Calculated properties

PBEsol on r2SCAN+rVV10 geometries gives a free-standing (110) film of 4 cation layers cut from α-PbO2-type (Pbcn) GeO2 (indexed on a 4.3 × 5.3 × 4.8 Å cell, with 3 H2O taken up on each face per 33 Å² cell) (remark: not checked against measurements) an excess energy over bulk rutile (space group P42/mnm) and isolated H2O at 0 K of -102.2 meV per cation and an E_bulk(parent crystal) − E_bulk(rutile, P42/mnm) of 98.0 meV per cation.